First-principles data

HfZrAg2Cu2Al2 (space group P-4m2), on the lattice of HfZrPd2Cu2Al2 / rev-vdW-DF2 / D(E) averaged from about 0.2 eV below to about 0.2 eV above E$_{F}$: 0.336 states/eV per atom
Hf2 O8 Ru1 Ti1 (space group Cmmm, No. 65) / HSE / largest atomic spin magnetic moment: 1.604 μ_B
Cs2 Ge1 H6 O6 (space group R$\bar{3}$, No. 148) / GGA-PBEsol / static k value: 7.1
Cl4 F2 Na2 Sn1 (space group C2/m, No. 12) / GGA-PBEsol / static k value: 6.9
Al1 As1 Ga3 N3 (space group Pm, No. 6) / GGA-PBEsol / D(E) averaged from about 0.2 eV below to about 0.2 eV above E$_{F}$: 0.092 states/eV per atom
ordered Na$_{0.5}$K$_{0.5}$H (space group R3m, No. 160) / GGA-PBEsol / formation energy per atom: -0.13 eV/atom
rock-salt ZnO (space group Fm-3m), -0.5% uniaxial strain along [001] / r²SCAN / strain energy per atom: 0.109 meV per atom / longitudinal stress in uniaxial tension (+) or compression (−): -0.725 GPa
PbSe2 (space group Pa-3), +2.4% biaxial strain in the (111) plane / r²SCAN / strain energy per atom: 3.522 meV per atom / ⟨σ$_{∥}$⟩ (tension positive): 0.758 GPa